Task: estimate the PBEsol result for the band of the rock of CH3 bonded to Si (mixed with the motion of the slab's own bonds; the 3rd highest in wavenumber of 3 such; one mode per cell) at the reacting site after the step O-H* + SiMe3(NMe2) → O-SiMe3* + HNMe2 on OH-terminated α-cristobalite SiO₂(101) with 4.9 single Si-OH groups per nm² (1.6 nm² cell) (remark: not checked against measurements; the product may have lower forms; less sure, as it couples to atoms that were held; rough, from few k-points).
Answer: IR intensity per cell summed over both in-plane directions 32 km/mol